{"formula": "HfN", "sg": "Fm-3m", "case": "helium trapped by the nitrogen vacancy, He next to 3 Hf and 3 N", "xc": "r2SCAN", "Bader charge on He [e]": -0.14, "V_Bader(He) [Å³]": 3.8}
{"formula": "HfZrO4", "sg": "Pc", "case": "C on O's site next to W on Hf's site, an ordered alloy, in its lowest form at each charge", "xc": "r2SCAN", "remark": "its two charges lie on unlike sites or axes; not checked against measurements", "charge-state transition level (0/−) referenced to the VBM [eV]": 3.48, "linear pressure coefficient of ε(0/-1) − E_VBM [meV/GPa]": 25, "∂(E_CBM − ε(0/-1))/∂P [meV/GPa]": -12}
{"formula": "loss of one H atom from adsorbed NH3 to the Ir(111) surface, leaving NH2* and H*, at a CH2CHCH2 precoverage of 1.9 per nm²", "case": "1.03 nm² cell", "xc": "rev-vdW-DF2", "remark": "not checked against measurements", "reaction energy relative to isolated adsorbed species, without coadsorbate interactions [eV]": 0.23}
{"formula": "wurtzite AlN", "sg": "P63mc", "case": "Re-for-Al substitution, net spin 5 μB at charge -1 and 4 μB at charge -2, in a metastable form at charge -2", "xc": "r2SCAN + one-dimensional multiphonon theory with HSE06 coupling", "remark": "the carrier changes its orbital on the way; such values missed their lab check badly, and real capture can be far faster", "direct MPE electron capture cross section at 300 K (initial charge -1) [cm²]": 9.1e-19}
{"formula": "CN4Si2", "sg": "Aea2", "case": "Fe-for-Si substitution", "xc": "HSE06", "remark": "this method missed its lab check on levels", "full width at half maximum of the emission band at 300 K for hole capture at charge -2 [eV]": 0.67}
{"formula": "theta-Al2O3", "case": "N-for-O substitution, on the O site with 3 Al neighbours at a mean 1.83 Å, net spin 1 μB at charge +2 and 0 μB at charge +1, in a metastable form at charge +1", "xc": "r2SCAN", "offset ΔQ of the potential energy curve minima for charge states +2 and +1 [amu^½ Å]": 2.64, "maximum ionic displacement between the +2 and +1 charge states [angstrom]": 0.40}
{"formula": "β-ZrF4(100) with one added ZrF4 unit", "case": "reaction Zr* + 4 F* + 2 H2O(g) → ZrF2(OH)2(g) + 2 HF(g) at the added Zr atom (originally bonded to 6 F), 1.54 nm² cell", "xc": "rev-vdW-DF2//r2SCAN+rVV10", "remark": "r2SCAN+rVV10 missed its lab check on which materials etch", "energy of the overall reaction per atom removed [eV]": 2.39}
{"formula": "Mo-site-doped 2H-MoS2 (P63/mmc) with an atomic ratio W/(Mo + W) of 4.17% (7.7×10²⁰ cm⁻³)", "case": "bulk layered crystal, periodic array of neutral dopants, at the undoped r2SCAN+rVV10 lattice, no spin-orbit coupling", "xc": "TASK on r2SCAN+rVV10 geometries", "remark": "not checked against measurements", "doping-induced valence band edge shift (aligned at the host cores) [eV]": 0.002, "VBM spectral weight [%]": 100, "percentage contribution of tungsten to the valence band maximum (VBM) [%]": 2.0, "energy shift of the bottom of the conduction band on doping, with the cores of the host atoms lined up [eV]": 0.010, "spectral weight retained by the conduction band edge [%]": 88, "W contribution to the conduction band minimum [%]": 1.2}
{"formula": "bare tungsten (110) substrate", "case": "band of the skeletal bend at C bonded to three C and Ru (the 3rd highest in wavenumber of 3 such; 2 modes per cell) at the reacting site after the step Ru(dmbd)(CO)3 → Ru(dmbd)(CO)2* + CO* (dmbd = 2,3-dimethylbutadiene), 1.1 nm² cell", "xc": "r2SCAN+rVV10", "remark": "the product may have lower forms", "portion of the band attributable to the stated motion [%]": 32}
{"formula": "monoclinic HfO2", "sg": "P21/c", "case": "Be on Hf's site", "xc": "HSE06", "remark": "this charge state isn't settled", "distance of the Be atom from the lattice site, charge +2 [angstrom]": 1.09}
{"formula": "surface-hydroxylated anatase TiO2(001) (4.7 OH_t/nm²)", "case": "Ti atom (in C6H16N2Ti; bonded to 2 N, and to 2 O of the surface) of the adsorbed product of the step O-H* + O-Ti(NEtMe)3* → (O)2Ti(NEtMe)2* + HNEtMe (earlier: Ti(NEtMe)4 binds at O-H and loses NEtMe as HNEtMe), coverage 0.78 per nm²", "xc": "HSE06 ΔSCF on r2SCAN+rVV10 geometries", "remark": "its lab check passed, but had no case like this; the real surface's full reconstruction is left out; the product may have lower forms; less sure for a transition metal in a compound", "Ti 2p3/2 CLS relative to the substrate component [eV]": -2.01}
{"formula": "a regular Si-Si bond with added F near the interface of Si4O5N2 on Si(001)", "case": "0.1 Å into the amorphous Si4O5N2 from interface 2", "xc": "HISS", "remark": "one site in one model; a lower state of another sort isn't counted; its depth differs with its charge; not checked against measurements", "energy released on binding a free F atom, with the defect in charge state 0 both before and after [eV]": 3.73, "binding energy Eb with respect to a free F atom (EF at Si mid-gap, Eb > 0 if bound) [eV]": 3.73}
{"formula": "reaction Ru(Me-amd)2(CO)2* → Ru(Me-amd)(CO)2* + Me-amd* on Ru(0001) precovered with 15.7 Zn per nm²", "case": "1.59 nm² cell, Me-amd: N,N'-dimethylacetamidinate", "xc": "r2SCAN+rVV10//rev-vdW-DF2", "remark": "the same calculation in rev-vdW-DF2 missed its lab check on clean surfaces' barriers; the clean surface was searched harder than the layer; DFT didn't follow the whole path; it binds differently on the clean surface", "coverage-induced shift of the transition-state energy from its clean-surface value, both relative to the gas phase [eV]": 4.69}
{"formula": "gas-phase dissociative ionization e⁻ + La(SiMe3)Cl2 → LaCl2 + SiMe3⁺ + 2 e⁻", "xc": "ωB97M-V//ωB97X-D3(BJ)", "remark": "not checked against measurements", "thermochemical threshold at 0 K [eV]": 8.51}
{"formula": "β-Ga2O3:Te (C2/m) with [Te] = 1.6×10²¹ cm⁻³ (4.17% of the Ga sites)", "case": "periodic array of neutral dopants, site beside 6 O, at the undoped r2SCAN lattice, site symmetry m", "xc": "r2SCAN", "remark": "not checked against measurements; another form is close in energy, and other methods may prefer it", "average relative change in lattice parameter for an unconstrained cell [%]": 0.833, "εa, dopant-induced strain along a with the cell relaxed [%]": 0.787, "Δb/b₀ on relaxing the cell [%]": 1.430, "lattice strain normal to a and b if the cell were freed [%]": 0.283, "dopant lattice expansion coefficient β = (Δa/a)/N [Å³]": 5.25, "theoretical strain-only band gap change ΔEg on doping [eV]": -0.193}
{"formula": "Al2Sc", "sg": "Fd-3m", "case": "free-standing wire, 0.46 nm across and running along [110],, 5 atoms per repeat, as Al3Sc2", "xc": "RPBE on rescaled r2SCAN geometries", "largest local magnetic moment on any atom [μ_B]": 0.22, "minimum local magnetic moment (negative if antiparallel to the largest) [μ_B]": 0.00, "sum of local magnetic moments per 5-atom cell [μ_B]": 0.44}
{"formula": "amorphous In-Zn oxide (In:Zn = 1:2)", "case": "O atom (neighbours Zn at 1.93 Å (which has 4 O), Zn at 1.96 Å (4 O), In at 2.22 Å (6 O), In at 2.32 Å (5 O)), defect-free, quenched sample 1, 1 eV broadening, energy scale calibrated to ZnO's measured peak", "xc": "r2SCAN with a full core hole", "remark": "not checked against measurements; a learned potential made the glass", "cross section at the 1st of 4 maxima in the O K-edge NEXAFS spectrum [Mb]": 1.03, "O K-edge XAS intensity at the top of peak 2 of 4 (as a cross section) [Mb]": 0.80, "O K-edge XANES peak cross-section (peak 3 of 4) [Mb]": 0.63, "σ_abs at the 4th of 4 O K-edge maxima [Mb]": 0.41}
{"formula": "(101) surface of α-cristobalite SiO2 with a single-silanol density of 4.9 nm⁻²", "case": "S atom (in HNiS; bonded to H and Ni; accepting an H bond from O) of the adsorbed product of the step O-Ni(C5H5)* + H2S → O-Ni(SH)* + CpH (earlier: NiCp2 binds at O-H and loses Cp as CpH), coverage 0.61 per nm²", "xc": "r2SCAN ΔSCF on r2SCAN+rVV10 geometries", "remark": "not checked against measurements; the product may have lower forms", "S 2p3/2 chemical shift referenced to the sulfur atom bonded to 2 H in the free H2S molecule [eV]": -1.63, "S 2p3/2 XPS shift due to initial-state effects, relative to S with 2 bonded H neighbors in H2S vapor [eV]": 0.39, "final-state effect on the S 2p3/2 core-electron binding energy shift from S bonded to 2 H in gaseous H2S [eV]": -2.02}
{"formula": "bixbyite O3Y2", "case": "Bi-for-Y substitution, charge -1, spin 1/2, on the Y site with 6 O at a mean 2.28 Å, about C3 symmetry, nucleus: O with 4 Y at 2.25 to 2.31 Å, 3.96 Å from the atom with the most spin, mean of 3 alike", "xc": "DD-PBE0 on HSE06 geometries", "remark": "this charge is never the stable one", "a_iso(¹⁷O) [MHz]": -8.80, "¹⁷O dipolar hyperfine coupling T (A∥ = a_iso + 2T) [MHz]": -2.03, "eQV_zz/h at the ¹⁷O nucleus [MHz]": -0.76, "site spin magnetisation (Voronoi-cell integration) [electrons]": 0.032}
{"formula": "Si–Si bond rupture on H₂O attack in aqueous medium (silicon represented by the cluster SiF3–SiH2OH)", "case": "3 further explicit waters, in pure water, associative path", "xc": "r2SCAN-D4/SMD//B3LYP-D4", "remark": "this method missed its lab check", "Gibbs energy change ΔG for forming the prereaction complex from the separated reactants at 25 °C [kJ/mol]": 10.7, "G_rel of the Si–O bond-forming, H-transfer transition state TS1 (25 °C, zero at separated reactants) [kJ/mol]": 22.5, "relative free energy ΔG of the adduct IM1 at 25 °C (separated reactants taken as zero) [kJ/mol]": -1.5, "ΔG(TS2, Si–Si cleavage) vs. separated reactants at 25 °C [kJ/mol]": 88.8, "Gibbs energy of the 2nd intermediate with respect to the infinitely separated reactants at 25 °C (bond ruptured, new group attached to the centre) [kJ/mol]": 62.5, "ΔG‡ of TS3 (step with 2 H transfers) with respect to the separated reactants at 25 °C [kJ/mol]": 86.0}
{"formula": "La on Mo's site in amorphous Mo2C", "case": "mean over sites", "xc": "r2SCAN", "remark": "not checked against measurements; a learned potential made the glass", "E_f of the substitutional defect relative to bulk La and bulk Mo [eV]": 2.37}
{"formula": "loss of one H atom from adsorbed CH3OH to the Mo(321) surface, leaving CH2OH* and H*, at a fluorine precoverage of 10.8 atoms per nm²", "case": "1.11 nm² cell", "xc": "RPBE//rev-vdW-DF2", "remark": "the reactant is unbound in this method, so this means little", "reaction barrier measured from the adsorbed reactant [eV]": 1.38}
{"formula": "wurtzite GaN", "sg": "P63mc", "case": "complex formed by a S-for-N substitution and a Cd-for-Ga substitution, in its lowest form at each charge", "xc": "HSE06", "remark": "not checked against measurements", "charge-state transition level (+/0) referenced to the VBM [eV]": 0.11, "linear pressure coefficient of ε(+1/0) − E_VBM [meV/GPa]": -3, "∂(E_CBM − ε(+1/0))/∂P [meV/GPa]": 41}
{"formula": "the reaction cyclo[CH(SiH2)CHCHCHCH]* → (Cp)* + SiH2* on Si/Ti-terminated Ti5Si3(0001)", "xc": "harmonic transition-state theory on optB88-vdW//rev-vdW-DF2", "remark": "the same calculation in rev-vdW-DF2 missed its lab check on barriers; the program warned about an electronic state", "log10 of the forward rate constant in s⁻¹ at 200 °C": 8.3, "log10 of the forward rate constant in s⁻¹ at 300 °C": 9.0, "log10 of the forward rate constant in s⁻¹ at 400 °C": 9.6, "base-10 logarithm of the per-site reverse rate constant in s⁻¹ at 300 °C and unit coverages": 0.9}